Computed values

formula  space group  functional  result
Al₂FeNb₆  P6̄2m, #189  DFT-r2SCAN  Re(ε) at 633 nm 3.2; imaginary part of the relative permittivity at 633 nm 26
GeIn₄MgSe₈  R3m, #160  r²SCAN+rVV10  absorptive part of the interband relative permittivity at 3 eV 5.3; absorptive part of the interband relative permittivity at 5 eV 12